Simulation summary

At the optB88-vdW//rev-vdW-DF2 level, the step H2* + Br* → HBr* + H* on Si-terminated HfSi(210) with axes ordered b < c < a (remark: not checked against measurements) shows a reaction energy at infinite separation of the adsorbed species of 1.46 eV.

At the rev-vdW-DF2 level, the reaction Al(iPr-amd)(CH3)2* → Al(CH3)2* + iPr-amd* on Al-terminated Ni2Al3(10-11) (iPr-amd: N,N'-diisopropylacetamidinate) (remark: this method puts whole depositions too far uphill) shows a reaction energy at infinite separation of the adsorbed species of -0.29 eV.

According to HSE06-D3(BJ)//r2SCAN+rVV10, the reaction Al(CH3)3(g) → Al(CH3)2* + CH3* (dissociative adsorption) at neighbouring atoms of two dimers in one row (bare Si and bare Si) on Si(001)-(2×1) with all other surface sites capped by H (2.36 nm² cell) (remark: not checked against measurements) has a ΔE_rxn from the separated reactants to the product of -2.90 eV.

At the HSE06-D3(BJ)//r2SCAN+rVV10 level, the etch step (*C)3Si• + Cl2(g) → (*C)3SiCl + Cl(g) (the dangling bond taking Cl from Cl2) on 4H-SiC(0001), with one H on each top Si atom (0.98 nm² cell) (remark: not checked against measurements; on the hexagonally stacked one of this polytype's two terraces; without the halogen atom's spin-orbit coupling) shows an E(separated products) − E(separated reactants) of -2.34 eV.

According to r2SCAN+rVV10//rev-vdW-DF2, the reaction CO2* → CO* + O* on Ir(111) precovered with 7.8 CO per nm² (1.03 nm² cell) (remark: not checked against measurements; the layer rearranges into a higher form than its reference, and a lower one may exist) has a reaction energy at infinite separation of the adsorbed species of -0.24 eV.

According to rev-vdW-DF2, MoI4* + SiH3* → MoI3* + SiH3I* on Mo5Si3(110) (Si termination) (remark: this method puts whole depositions too far uphill) has a reaction energy at infinite separation of the adsorbed species of -1.14 eV.

According to RPBE//rev-vdW-DF2, the reaction Al(CH3)3F* → Al(CH3)2F* + CH3* on Al/Ru-terminated RuAl(110) (remark: this method puts whole depositions too far uphill; a bond is so stretched that an adsorbate may be little more than its pieces) has a reaction energy at infinite separation of the adsorbed species of -0.99 eV.

According to RPBE//r2SCAN+rVV10, the reaction O-VO(OiPr)2* → O-VHO(OiPr)* + Me2C=O (β-hydride elimination; following O-H* + VO(OiPr)3 → O-VO(OiPr)2* + iPrOH; the grafted V is bonded to one O of the surface) on OH-terminated α-cristobalite SiO2(101), 4.9 single SiOH/nm² (1.63 nm² cell) (remark: not checked against measurements) has a reaction energy including product desorption of 1.77 eV, a reaction energy including product desorption, at the best site found of 1.66 eV, a ΔE(ads. products), pre-desorption reaction energy of 1.88 eV and a desorption energy of the volatile product of -0.11 eV.

According to rev-vdW-DF2, the surface step PtO(acac)* → PtO* + acac* on the Pt(111) surface (acac: acetylacetonate) (remark: this method puts whole depositions too far uphill) has a reaction energy at infinite separation of the adsorbed species of 0.45 eV.

According to rev-vdW-DF2, the surface reaction Zr(CH3)2* + H* → Zr(CH3)* + CH4* on D0₂₃-structured ZrAl3(110) terminated by Al (remark: this method puts whole depositions too far uphill) has a reaction energy at infinite separation of the adsorbed species of 0.37 eV.

At the rev-vdW-DF2 level, the reaction TaCp(CO)2* → TaCp(CO)* + CO* on N-terminated ε-TaN(10-11) (remark: this method puts whole depositions too far uphill; a pose with a barely broken bond is lower) shows a reaction energy at infinite separation of the adsorbed species of -0.47 eV.

At the r2SCAN+rVV10 level, the reaction Ge-Se + CH3OH → Ge-OCH3 + H-Se of one molecule with one Ge-Se bond in a-GeSe (at one 2.36 Å bond picked for a low transition state, with the attacked Ge bonded to 4 Se, and the leaving Se to 2 Ge at an angle of 97° to the bond) (remark: this method missed its lab check on reaction energies; a learned potential made the glass) shows an overall reaction energy from the free gas molecule and guest-free glass to the product (negative if downhill) of 0.41 eV.

According to HSE06-D3(BJ)//r2SCAN+rVV10, the etch step (*N)2Si(OH)2 + H2O(g) + H2O(g) → (*N)Si(OH)3 + *NH + H2O(g) (H2O breaking the Si-N back bond, with a second H2O as the proton's relay; once the site has reacted with 1 H2O) on non-crystalline Si3N4 with surface concentrations [NH2] = 4.3 nm⁻² and [NH] = 4.3 nm⁻² (at the Si that starts bonded to O at 1.63, O at 1.66, N at 1.75 and N at 1.79 Å, whose 1.75 Å bond breaks, 1.16 nm² cell) (remark: not checked against measurements; its edge-sharing tetrahedra may be unusually reactive; one patch of a glass that a learned potential made; one site of one small amorphous model; the surface is metastable, as it has a lower form) has an E(separated products) − E(separated reactants) of 0.45 eV and an adsorbed product complex energy with respect to the isolated reactants of 0.11 eV.

At the RPBE//r2SCAN+rVV10 level, the reaction SnCl2(g) → SnCl2* (addition to dangling bonds; the Sn atom bridges the two sites) at neighbouring atoms of two dimers in one row (bare Ge and bare Ge) on clean Ge(001)-(2×1) surface (2.56 nm² cell) (remark: not checked against measurements; other bonds change too) shows a ΔE_rxn from the separated reactants to the product of -0.93 eV.

At the optB88-vdW//rev-vdW-DF2 level, CH3CH2I* dissociation to CH3CHI* + H* on O/Ru(0001) with 9.8 O atoms/nm² (1.02 nm² cell) (remark: not checked against measurements) shows a reaction energy at infinite separation of the adsorbed species of 0.72 eV.

At the RPBE//r2SCAN+rVV10 level, the reaction O-AlEt2* + H2O → O-AlEt(OH)* + C2H6 (co-reactant's ligand exchange; following O-H* + AlEt3 → O-AlEt2* + C2H6; the grafted Al is bonded to two O of the surface) on hydroxylated ZrO2(-111) of the monoclinic phase, with 4.5 bridging OH groups per nm² (1.33 nm² cell) (remark: not checked against measurements; other bonds change too) shows an E(separated products) − E(separated reactants) of -2.20 eV, a reaction energy ΔE from non-interacting reactants to adsorbed products, desorption not included of -1.97 eV and an energy of desorption of the volatile reaction product of -0.23 eV.